r2SCAN run on added Nb atom in a-SiN:H (H content 20 at.%), q = +4, average of the lowest-energy sites of the cells (remark: this method missed its lab check; the glass is a bond-switching model; the guest binds to a flaw of the glass in some cells) finished: d_min(Nb–X), X = any neighbouring atom = 1.96 Å